a-InGaZnO4 (cooling rate 3 K/ps), Ga atom (bonded to 4 O; 3.22 Å from the defect) at interstitial H (charge +1; as a hydroxyl; nearest metals Zn at 2.5 Å, In at 2.6 Å, Ga at 2.9 Å, Zn at 2.9 Å and Zn at 3.1 Å) by LAK on r²SCAN geometries (remark: such values missed their lab check; a learned potential made the glass; includes a lasting rearrangement of the glass) → ⁷¹Ga quadrupole coupling constant (C_Q) -13.2 MHz